First-principles data

1. zinc blende GaAs, (Ga_As–N_As) defect complex, charge 0, spin 1, about Cs symmetry, nucleus: As with 4 Ga at 2.44 to 2.56 Å, 3.81 Å from the atom with the most spin, mean of 2 alike: DD-PBE0 on HSE06 geometries (remark: the ground state is unsure; the isotropic part lacks core polarization) ⁷⁵As isotropic hyperfine coupling constant a_iso 24.4 MHz, b(⁷⁵As) (anisotropic hf term, A∥ = a + 2b) 6.48 MHz